Calculated properties

RPBE//r2SCAN+rVV10 run on SrO termination of the clean tetragonal SrTiO₃(001) surface, etch step CH3Cl(g) → CH3 (on 1 O and 1 Sr) + Cl (on 2 Sr) (CH3Cl breaking its C-Cl bond), 1.21 nm² cell (remark: not checked against measurements) finished: ΔE_ads before reaction (negative if bound) = 0.02 eV, reaction energy ΔEr from the isolated reactants to the product = -1.41 eV
ωB97M-V//r2SCAN+rVV10 run on hydroxylated α-Al2O3(0001), with 15.3 bridging OH per nm², reaction O-H* + HfCl4 → O-HfCl3* + HCl (first ligand exchange), 1.37 nm² cell (remark: not checked against measurements) finished: adsorption energy of the reactant before it reacts (negative values mean binding) = -2.85 eV, E_rxn at the most stable site found (separated products vs. separated reactants) = -2.07 eV
HSE06-D3(BJ)//r2SCAN+rVV10 with a ωB97M-V cluster correction run on Cl-covered Si(111), reaction GeH4(g) + Cl* → GeH3* + HCl(g) (exchange with a surface group; the two bonds swap partners) at a surface Si atom, 1.15 nm² cell (remark: not checked against measurements) finished: ΔE_ads of the pre-reaction complex (negative when bound) = -0.17 eV, energy of the separated products relative to the separated reactants = 0.50 eV, reaction energy from isolated reactants to adsorbed products (before desorption) = 0.32 eV, desorption energy E_des of the gaseous product = 0.17 eV
HSE06-D3(BJ)//r2SCAN+rVV10 run on Cl-covered Si(001)-2×1, reaction SiH4(g) + Cl* → SiH3* + HCl(g) (exchange with a surface group; the two bonds swap partners) at a surface Ge atom next to Ge, 2.36 nm² cell (remark: not checked against measurements) finished: adsorption energy of the reactant before it reacts (negative values mean binding) = -0.18 eV
r2SCAN+rVV10 run on clean amorphous HfO₂ surface, etch step *HfBr + HBr(g) → *HfBr-Br + H (on 1 O) (HBr splitting its H-Br bond; once the site has reacted with 1 HBr), 1.19 nm² cell (remark: not checked against measurements; one patch of a glass that a learned potential made) finished: ΔE_ads before reaction (negative if bound) = -0.71 eV
rev-vdW-DF2//r2SCAN+rVV10 run on SiO₂ (amorphous, F coverage 4.1 nm⁻²), etch step (*O)SiF3 + CH3F(g) → *OCH3 + SiF4(g) (CH3F breaking the last Si-O back bond; once the site has reacted with 1 HF), at the Si that starts bonded to F at 1.56, F at 1.57, F at 1.57 and O at 1.61 Å, whose 1.61 Å bond breaks, 1.45 nm² cell (remark: not checked against measurements; one patch of a glass that a learned potential made; one site of one small amorphous model; the surface is metastable, as it has a lower form) finished: ΔE_ads prior to reaction (< 0 when bound) = -0.13 eV, energy of the separated products relative to the separated reactants = -0.09 eV, reaction energy E_rxn (separated reactants to separated products, best of the sites sampled) = -0.33 eV, reaction energy from separated reactants to adsorbed products = -0.41 eV
rev-vdW-DF2//r2SCAN+rVV10 run on AlN(101̄0) with each surface Al terminated by one F and each surface N by one H, etch step *AlF + HF(g) → *AlF-F + H (on 1 N) (HF splitting its H-F bond), 0.93 nm² cell (remark: not checked against measurements) finished: ΔE_ads prior to reaction (< 0 when bound) = -0.46 eV, energy of the product state with respect to the non-interacting reactants = 0.17 eV
rev-vdW-DF2//r2SCAN+rVV10 run on amorphous InGaZnO4 with 6.9 OH per nm², reaction O-H* + SiH3(NiPr2) → O-SiH3* + HNiPr2 (first ligand exchange), 1.16 nm² cell (remark: not checked against measurements; one patch of a glass that a learned potential made) finished: adsorption energy of the reactant before it reacts (negative values mean binding) = -0.78 eV, overall reaction energy, from separated reactants to separated products = -0.70 eV, E_rxn at the most stable site found (separated products vs. separated reactants) = -0.84 eV
RPBE//r2SCAN+rVV10 run on clean Si₀.₇₅Ge₀.₂₅(001)-(2×1), coherently strained to the Si lattice constant (−1.0%), reaction PH3(g) → PH2* + H* (dissociative adsorption) at the two atoms of one dimer (bare Si and bare Si), 2.36 nm² cell (remark: not checked against measurements; one random arrangement of the alloy) finished: adsorption energy of the reactant before it reacts (negative values mean binding) = -0.76 eV, overall reaction energy, from the separated reactants to the product = -1.67 eV
ωB97M-V//r2SCAN+rVV10 with a CCSD(T) cluster correction run on Si(001)-2x1:Cl containing one C atom in the subsurface position right below the reaction site, reaction SiCl2(g) + Cl* → SiCl3* (insertion in a surface bond) at a surface Si atom, 2.36 nm² cell (remark: not checked against measurements) finished: adsorption energy of the reactant before it reacts (negative values mean binding) = -0.31 eV, overall reaction energy, from the separated reactants to the product = -1.30 eV
HSE06-D3(BJ)//r2SCAN+rVV10 run on clean Ge(111)-(2×2) with adatoms, reaction SiH4(g) → SiH3* + H* (dissociative adsorption; SiH3 goes to the Ge rest atom and H to the Ge adatom) at an adatom and the nearest rest atom (bare Ge and bare Ge), 1.66 nm² cell (remark: not checked against measurements) finished: adsorption energy of the reactant before it reacts (negative values mean binding) = -0.37 eV, overall reaction energy, from the separated reactants to the product = -1.09 eV
rev-vdW-DF2//r2SCAN+rVV10 run on β-Si3N4(0001) with 6.0 NH2 and 6.0 NH per nm², reaction N-Hf(C5H5)(NMe2)2* + NH3 → N-Hf(C5H5)(NH2)(NMe2)* + HNMe2 (co-reactant's ligand exchange; following N-H* + HfCp(NMe2)3 → N-Hf(C5H5)(NMe2)2* + HNMe2; the grafted Hf is bonded to one NH of the surface), 1.50 nm² cell (remark: not checked against measurements) finished: adsorption energy of the reactant before it reacts (negative values mean binding) = -0.30 eV, overall reaction energy, from separated reactants to separated products = 0.09 eV, E_rxn at the most stable site found (separated products vs. separated reactants) = -0.17 eV, reaction energy from separated reactants to adsorbed products, before desorption = 0.14 eV, E_des of the gaseous product = -0.05 eV
rev-vdW-DF2//r2SCAN+rVV10 run on bare Rh(111) facet, reaction O2 → O* + O* (dissociative adsorption), 0.99 nm² cell (remark: not checked against measurements; its electronic state is in doubt; r2SCAN+rVV10's magnetism here may be an artefact) finished: adsorption energy of the reactant before it reacts (negative values mean binding) = -1.68 eV, overall reaction energy, from the separated reactants to the product = -4.32 eV
RPBE//r2SCAN+rVV10 run on H-covered GaP(001)-2×2, reaction AsH3(g) + H* → AsH2* + H2(g) (exchange with a surface group; the molecule's H atom bonds to the surface group's H atom, and the rest of the molecule stays on the surface) at a surface P atom, one H on each dimer, 1.18 nm² cell (remark: not checked against measurements) finished: adsorption energy of the reactant before it reacts (negative values mean binding) = 0.17 eV, overall reaction energy, from separated reactants to separated products = 0.61 eV, reaction energy from separated reactants to adsorbed products, before desorption = 0.61 eV, E_des of the gaseous product = 0.00 eV